Simulation summary

[hybrid DFT (HSE06)] TiNbGe (Pmm2): computed electronic band gap = 0.00 eV
[PBE0] In2Al3P5 (I-4m2), at 2 GPa: computed electronic band gap = 2.71 eV